Calculated properties

Crystal  Symmetry  System  Method  Result
trigonal MgZn$_{5}$O$_{6}$  P$\bar{3}$m1  under 3 GPa pressure  r2SCAN+D3(BJ)-ATM  wavenumber of the lowest-lying optical phonon at the Brillouin zone centre (negative if imaginary) 72.26 1/cm; mean electronic dielectric constant ε$_{∞}$ 4.343; orientationally averaged refractive index in the long-wavelength limit 2.084; birefringence (n$_{e}$ − n$_{o}$) -0.018
monoclinic SrInSn$_{4}$  C2/m  -  DFT-LDA  mean atomic volume 28 Å3/atom
TaRh  Pnma  -  r2SCAN meta-GGA  electron-phonon mass enhancement parameter λ 0.319; 300 K electron mean free path 5.923 nm
orthorhombic Ca$_{2}$PF  Pmmn  -  PBEsol+D3  mean atomic volume 20 Å3/atom